When initially bare m-ZrO₂(1̄11) after substitution of 5.3 O/nm² by 2 F per O removed (1.33 nm² cell) is calculated with r2SCAN+rVV10 (remark: from a provisional projection), the bond-averaged F-Zr ICOHP for added F atoms with Zr coordination number 2 is -3.52 eV and the average F–Zr ICOBI of added F atoms coordinated to 2 Zr is 0.39.